Q: What does HSE06 give for Sc2CoMgSbI4 (P3m1, no. 156)?
A: The calculated E_gap is 1.2 eV.

Task: estimate the r²SCAN+rVV10 result for Sn2HfMg2Se8 (P2_12_12_1, no. 19).
Answer: modulus of elasticity in shear 21 GPa and E-modulus 55 GPa

Task: estimate the derived from HSE06, and from the study of self-trapping (r²SCAN, with the carrier's self-interaction removed), with any spin-orbit correction result for CsTeOF5 (P1).
Answer: calculated separation of the self-trapped hole level from the CBM (any SOC correction included in the gap) 1.95 eV

Q: What does HSE06 give for Cu2Bi2Pb2O4TeSe (P4mm, no. 99)?
A: The calculated E_g^dir is 0.98 eV.

Q: What does HSE06 give for CdB6O10 (P213)?
A: The calculated E_g^dir is 6.01 eV.

Q: What does HSE06 give for Sr2MgCdAs2Se (R3m)?
A: The calculated E_gap is 1.7 eV.

Task: estimate the G₀W₀@r²SCAN (with r²SCAN's spin-orbit coupling added) result for ZrSnO3 (R-3).
Answer: calculated minimum direct band gap (G0W0+SOC) 4.86 eV and calculated E_g,dir − E_g (G0W0+SOC) 0.95 eV

Task: estimate the r²SCANh result for Ga7Ag16TlB8O32 (P1, no. 1).
Answer: calculated E_gap 1.4 eV

Q: What does r²SCAN+rVV10 give for NaCs2 (P6_3/mmc, no. 194)?
A: The calculated density is 1.78 g/cm3, the E_coh per atom is 0.83 eV atom⁻¹ and the N(E_F) is 0.657 per eV per atom.

Q: What does PBEsol give for the (1 0 2) face of anatase-type zirconium(IV) oxide?
A: The E_surf is 1.1 J m⁻².
Experimentally, ZrO2 (amorphous) has a mean surface energy of 0.5 J/m² (surface in air, drop solution calorimetry).

Task: estimate the r²SCAN+U result for nickel manganite (NiMn2O4) (P4_122, no. 91).
Answer: largest local moment 3.94 μB, magnetization 0.94 T and FM stabilisation energy against the most favourable competing order -40 meV per magnetic atom
As measured, NiMn2O4 (spinel, Fd-3m) has a saturation moment per atom of 0.25 μB.

Task: estimate the the Wannier-Mott model (on r²SCAN's masses and permittivity) result for Tm2BaSe4 (Pnma, no. 62) (remark: by the Wannier-Mott model; 4f levels left out).
Answer: calculated binding energy of the exciton associated with the optical gap 0.09 eV

Q: What does r2SCAN give for the (1 1 1) face of GaRu2Sc (P4/mmm, no. 123)?
A: The E_surf is 1.9 J m⁻².

Task: estimate the r2SCAN result for Hf29MnN40 (Cm, no. 8).
Answer: modulus of elasticity in shear 119 GPa and E-modulus 296 GPa

Q: What does r2SCAN give for Al2La9BaN8 (P4mm, no. 99)?
A: The net magnetization is 0.0 μ_B/atom.

Task: estimate the the study of a defect in DD-RSH-CAM (with r²SCAN's lattice and size correction) result for a Zr dopant on a Ta site (Zr_Ta) in thoreaulite (Ta2SnO6).
Answer: defect acceptor ionization energy E_A − E_V from DD-RSH-CAM 0.65 eV and DD-RSH-CAM energy separation between the deepest defect level and the nearer of the VBM and CBM 0.65 eV

Task: estimate the HSE06 result for a neutral O vacancy in M'-YTaO4 (P2/c).
Answer: change in total supercell magnetisation on introducing a vacancy 0.00 μB

Q: What does r²SCAN+rVV10 give for Hf6CsSi6Sb4Te2 (I4/mmm, no. 139)?
A: The V/N is 21 A^3/atom.

Task: estimate the r2SCAN result for Ti19N20 (P4/mmm, no. 123).
Answer: area-weighted mean surface energy from the Wulff construction 0.55 J m⁻², Wulff area fraction of the main facet family 74 %, Wulff shape flatness 5.68, elongation of the Wulff shape 1, Wulff shape sphericity Ψ 0.56 and energy of formation of a 5 nm nanocrystal -1.790 eV atom⁻¹

Q: What does HSEsol give for Al2CaAs2 (P6_3/mmc, no. 194)?
A: The V/N is 23 A^3/atom.

Task: estimate the HSE06+D3 result for Si2H2S3 (Pnma, no. 62).
Answer: V/N 19 A^3/atom

Task: estimate the r2SCAN result for the (100) surface of ZnGeN2 (P-4m2).
Answer: E_surf 2.2 J m⁻²

Q: What does HSE06 give for Cd2Ag2P3S9 (C2/m, no. 12)?
A: The net magnetization is 0.0 μ_B/atom.

Q: What does HSE06 give for SrSn3O7 (P-1)?
A: The calculated E_g^dir is 2.60 eV and the calculated band gap with SOC is 2.39 eV.